1. F_O defect in amorphous InGaZnO4 with a low mass density of 5.24 g cm⁻³, O position with first-shell Zn at 1.86, 1.89 Å and In at 2.05 Å in the undefected host, EF at the CB minimum, (1/2)F2 and (1/2)O2 as energy references: HISS (remark: a learned potential made the glass; not checked against measurements; one site in one model) E_f (q = +1) -0.51 eV
2. Ru(hfac) adsorbed on Ru(0001), hfac: hexafluoroacetylacetonate: rev-vdW-DF2 (remark: this method missed its lab check) formation energy w.r.t. Ru(s) + H2O(g) + CH4(g) + HF(g) + H2(g) 9.12 eV
3. CHCCHCHC on the (0001) surface of cobalt: RPBE//rev-vdW-DF2 (remark: the same calculation in rev-vdW-DF2 missed its lab check) E_form using CH4 gas and H2 gas as references 7.09 eV
4. MoO(CH3)Cl3 on the (321) surface of molybdenum: optB88-vdW//rev-vdW-DF2 (remark: the same calculation in rev-vdW-DF2 missed its lab check; some starts fell apart, so it may be short-lived) formation energy w.r.t. Mo(s) + CH4(g) + HCl(g) + H2O(g) + H2(g) -6.43 eV
5. Ti(CH3CH(CH3)O) adsorbed on Si/Ti-terminated C54-TiSi2(131) (axes a < b < c): r2SCAN+rVV10//rev-vdW-DF2 (remark: the same calculation in rev-vdW-DF2 missed its lab check) reaction energy to form it from solid titanium and gaseous CH4, H2O and H2 -0.08 eV
6. N2 interstitial in amorphous In-Zn oxide with a cation ratio of In:Zn = 5:1, at a site beside a void where it rests at charge 0 as an N2 molecule, with N bonded to In at 2.53 Å, and N bonded to In at 2.57 Å, Fermi level at the conduction band minimum, against N2 gas: HISS (remark: a learned potential made the glass; not checked against measurements; without dispersion; one site in one model; includes a lasting rearrangement of the glass) E_f (q = 0) 1.26 eV
7. N_O defect in a-In-Ga-Zn-O with a cation ratio of In:Ga:Zn = 1:2:1, originally four-coordinate O site, 1.99 Å to Zn, 2.16 Å to In, 2.18 Å to Ga, 2.23 Å to In, Fermi level at the bottom of the conduction band, ½N2 and ½O2 as references: r2SCAN (remark: a learned potential made the glass; not checked against measurements, and a related check on crystals missed; one site in one model) E_f (q = -1) 4.19 eV
8. N adatom on Rh(111): r2SCAN+rVV10//rev-vdW-DF2 (remark: the same calculation in rev-vdW-DF2 missed its lab check; the slab's lower magnetic state isn't used) E_form using NH3 gas and H2 gas as references 0.34 eV
9. Mo(OH)Cl4(ads) on Mo5Si3(110) with Si termination: r2SCAN+rVV10//rev-vdW-DF2 (remark: the same calculation in rev-vdW-DF2 missed its lab check) reaction energy to form it from solid molybdenum and gaseous HCl, H2O and H2 -5.04 eV
10. BOCH(CH2N(CH3)2)(CH3) adsorbate on the Ni(111) slab: RPBE//rev-vdW-DF2 (remark: the same calculation in rev-vdW-DF2 missed its lab check) ΔE_form against gas-phase BH3, H2O, CH4, NH3 and H2 4.03 eV
11. N_O defect in a-In-Ga-Zn-O with a cation ratio of In:Ga:Zn = 5:1:6, at an O site originally bonded to Zn at 1.97 Å, In at 2.05 Å, In at 2.12 Å, Zn at 2.33 Å, Fermi level at the conduction band minimum, against ½N2 and ½O2: HISS (remark: a learned potential made the glass; not checked against measurements, and a related check on crystals missed; one site in one model) E_f (q = +1) 5.87 eV, E_f (q = -1) 3.69 eV
12. SiI2N(CH3)2 adsorbed on Si-terminated t-MoSi2(112): RPBE//rev-vdW-DF2 (remark: the same calculation in rev-vdW-DF2 missed its lab check) ΔE_form against gas-phase CH4, NH3, SiH4, HI and H2 0.35 eV
13. N_O defect in a-In-Ga-Zn-O with a cation ratio of In:Ga:Zn = 3:1:1, O position with first-shell Ga at 1.85, 1.95 Å and In at 2.16 Å in the undefected host, EF at the CB minimum, (1/2)N2 and (1/2)O2 as energy references: DD-PBE0 (remark: a learned potential made the glass; not checked against measurements, and a related check on crystals missed; a single hole may be bound too weakly; one site in one model) E_f (q = 0) 4.29 eV
14. interstitial O in amorphous In-Ga oxide (In:Ga = 1:2), at a site where it rests at charge 0 as a peroxide ion, with O bonded to Ga at 1.90 Å, Ga at 2.05 Å, and O bonded to Ga at 1.97 Å, Ga at 2.01 Å, Fermi level at the conduction band minimum, against ½O2: HISS (remark: a learned potential made the glass; not checked against measurements, and a related check on crystals missed; one site in one model; includes a lasting rearrangement of the glass) E_f (q = 0) 1.30 eV
15. CNH2 on the (111) surface of copper: optB88-vdW//rev-vdW-DF2 (remark: the same calculation in rev-vdW-DF2 missed its lab check) formation energy E_f with respect to gaseous CH4, NH3 and H2 2.38 eV
16. F_O defect in a-In-Ga-Zn-O with a cation ratio of In:Ga:Zn = 2:1:3, O site, original bond lengths 1.89 Å (Zn), 2.05 Å (In), 2.12 Å (In), Fermi energy at the CBM, relative to ½F2 and ½O2: HSE06 (remark: a learned potential made the glass; not checked against measurements; one site in one model; includes a lasting rearrangement of the glass) E_f (q = -1) 0.36 eV